DFT results

hexagonal Zr in P63/mmc, bound vacancy–carbon pair, C at a site neighboring 6 Zr | PBEsol on rescaled r2SCAN geometries (remark: not checked against measurements; a site further from the vacancy may bind it more) | interstitial C–vacancy binding energy without zero-point correction (positive = attractive) -0.06 eV | zero-point-corrected vacancy binding energy E_bind of interstitial C (ZPE from r2SCAN, positive when binding is favorable) -0.05 eV